[r2SCAN] AgSnSbS₄ in No. 74: d_NN(Ag–S) = 2.53 angstrom, d_NN(Sn–S) = 2.54 angstrom, d_NN(Sb–S) = 2.74 angstrom